Simulation summary

Q: What does rev-vdW-DF2 give for the band of the bend of OH bonded to Si (mixed with the Si-O stretch of OH bonded to Si; motion of the slab's own bonds; 2 modes per cell) at the reacting site before the step O-H* + SiMe3(OMe) → O-SiMe2(OMe)* + CH4 on (101) surface of α-cristobalite SiO2 with 4.9 Q³ silanols/nm² (A_cell = 1.6 nm²) (remark: such values missed their lab check in r2SCAN+rVV10)?
A: The intensity-weighted band centre (harmonic) is 977 cm^-1.

Task: estimate the RPBE at r2SCAN's lattice result for the C-Mg pair (C(O)–Mg(Hf)) in orthorhombic hafnium dioxide (HfO2) (No. 29) (charge +2, at a 3-fold site of O, C1 symmetry, local vibrational mode: the highest of 3, mainly a stretch of O-C) (remark: its lab check passed, but had no case like this).
Answer: ω_harm 1278 cm^-1

Task: estimate the rev-vdW-DF2 result for the band of the Hf-Cl stretch of Cl bonded to Hf (one mode per cell) at the reacting site before the step O-HfCl3* + H2O → O-HfCl2(OH)* + HCl (earlier: HfCl4 binds at O-H and loses Cl as HCl) on hydroxylated monoclinic ZrO2(-111), with 4.5 bridging OH per nm² (1.3 nm² cell) (remark: such values missed their lab check in r2SCAN+rVV10; less sure, as it couples to atoms that were held).
Answer: harmonic vibrational wavenumber ν̃ 335 cm^-1

Q: What does r2SCAN give for substitutional Si on the P site (Si(P)) in zinc-blende indium monophosphide (charge -1, Td symmetry, local vibrational mode: the only one, 3-fold degenerate)?
A: The ω_harm is 364 cm^-1, the harmonic vibrational frequency (64-site supercell, single k-point) is 368 cm^-1 and the harmonic frequency with the defect's ²⁸Si replaced by ³⁰Si is 356 cm^-1.

Q: What does PBEsol give for the band of the skeletal bend at CH bonded to two C (mixed with the C-C stretch of CH bonded to two C; the highest in wavenumber of 3 such; 2 modes per cell) at the reacting site after the step N-H* + SiPh(OMe)3 → N-SiPh(OMe)2* + MeOH on β-Si3N4(0001) surface terminated with 6.0 NH2 and 6.0 NH per nm² (A_cell = 1.5 nm²) (remark: such values missed their lab check in r2SCAN+rVV10; the product may have lower forms)?
A: The intensity-weighted band centre (harmonic) is 1012 cm^-1.

Q: What does PBEsol at r2SCAN's lattice give for the B-vacancy pair (B(Mg)–v(O)) in cubic magnesium monoxide (MgO) (No. 225) (charge 0, Cs symmetry, local vibrational mode: the highest of 2) (remark: its lab check passed, but had no case like this)?
A: The ω_harm is 766 cm^-1.

Task: estimate the PBEsol result for the band of the torsion of OH bonded to Ga (one mode per cell) at the reacting site before the step O-H* + Si2Cl6 → O-Si(SiCl3)Cl2* + HCl (SiCl3 = trichlorosilyl) on amorphous InGaZnO4 with 6.9 OH per nm² (1.2 nm² cell) (remark: such values missed their lab check in r2SCAN+rVV10; one small patch, and a learned potential made the glass).
Answer: harmonic vibrational wavenumber ν̃ 581 cm^-1

Task: estimate the HSE06 at r2SCAN's lattice result for interstitial H next to interstitial H in ZnTe (F-43m) (charge 0, nearly D2d symmetry, local vibrational mode: the highest of 4, mainly a stretch of H-H).
Answer: harmonic vibrational frequency (64-site supercell, single k-point) 4232 cm^-1